First-principles data

According to PW6B95-D3(BJ)//ωB97X-D3(BJ), the gas-phase abstraction Ru(CH2CHCHCH2)(PhEt) + H → Ru(cyclo[C(CHCH3)CHCHCHCHCH])(CH2CHCHCH2) + H2 (PhEt: ethylbenzene) (remark: the same calculation in ωB97M-V missed its lab check on transition metals' reaction enthalpies) has a reaction enthalpy at 298 K of -67.2 kJ/mol.